First-principles data

- (120) orthorhombic GdBiCr₂O₆ surface [Pmn2₁]: DFT (r2SCAN) surface formation energy 1.4 J m-2
- tetragonal Rb₃Zn₄As₄I [P4/mmm]: DFT (r2SCAN) phonon-limited resistivity along the most conductive direction at 300 K 25.42 μΩ cm, ratio of the largest to the smallest principal resistivity 407.20, phonon contribution to the resistivity at 77 K (Ziman formula, r2SCAN meta-GGA) 7.45 μΩ cm, temperature coefficient of resistivity (TCR) due to electron-phonon scattering at 300 K, calculated with r2SCAN 0.348 % per K, τ_Drude (300 K, r2SCAN) 12.4 fs, unscreened plasma frequency ωp from the r²SCAN functional 3.22 eV
- VS3 [P21/m]: r2SCAN+rVV10 thermal-conductivity-weighted median phonon mean free path at 300 K from r2SCAN BTE calculations 27.9 nm, proportion of heat-carrying phonon scattering due to four-phonon interactions in an r2SCAN BTE calculation at 300 K 15.0 %
- rhombohedral LuHfC₂ [R3̄m]: DFT (r2SCAN) shear modulus of elasticity 131 GPa, Young's modulus E 318 GPa
- monoclinic Zr₃SnO₈ [P2]: a calculation of effective masses (r2SCAN on HSE06's structure, without spin-orbit coupling) energy separation between the CBM and the opposite-spin conduction band edge 0.00 eV, splitting between the lowest and next conduction bands at the conduction band minimum 0.89 eV, smallest energy separation to the next band among states near the valence band maximum 0.02 eV, hole effective mass in the lightest direction 1.99 m0, mh* along the heaviest direction 7.23 m0, abs(Ev↑ − Ev↓) 0.00 eV
- Sn3AsTe2 [P-3m1]: r2SCAN+rVV10 volume per atom 28 A^3/atom
- (311) tetragonal LiNbGa₂ surface [P4/mmm]: DFT (r2SCAN) work function Φ 3.8 eV
- tetragonal Cd₂SbI [I4̄2d]: r2SCAN+rVV10 volume per atom 37 A^3/atom
- monoclinic Cs₃AlBi₂ [P2₁/c]: Slack's formula on r2SCAN+rVV10's elastic constants Slack-model lattice thermal conductivity κL at 300 K 0.2 W m⁻¹ K⁻¹
- rhombohedral Li₂VTe₂ [R3̄m]: HSE06+D3 ΔHf -1.0 eV atom⁻¹
- (111) cubic Fe₂Al₃Si surface [Fd3̄m]: DFT (r2SCAN) work function Φ 4.4 eV
- orthorhombic Ga₅Si₂As₅Te₄ [C222]: r2SCAN+rVV10 shear modulus of elasticity 24 GPa, Young's modulus E 60 GPa
- orthorhombic Cs₂HfTaON₃ [Pbca]: DFT (r2SCAN) volume per atom 22 A^3/atom
- Zr6WRe2 [Cmcm], (131) surface: DFT (r2SCAN) work function Φ 3.2 eV
- monoclinic Tl₂GeS₄ [P2₁/c]: r2SCAN+rVV10 shear modulus of elasticity 10 GPa, Young's modulus E 26 GPa
- orthorhombic Rb₂TeS₂ [Cmc2₁]: r2SCAN+rVV10 crystallographic density Dx 3.80 g/cc, ΔE vs. competing phases -36 meV atom⁻¹, cohesive energy per atom 3.06 eV atom⁻¹